First-principles data

compound, symmetry, functional, resistivity times mean free path along worst axis [×10⁻¹⁶ Ω m²]
tetragonal As2IrLaNi, "P4/nmm, No. 129", r2SCAN meta-GGA, 41.5
monoclinic Pd4Sn2Sr3, "C2/m, No. 12", r2SCAN meta-GGA, 81.0
monoclinic GaRh2Zn6, "C2/m, No. 12", r2SCAN meta-GGA, 15.6
rhombohedral PdSc3Zn8, "R3m, No. 160", r2SCAN meta-GGA, 20.1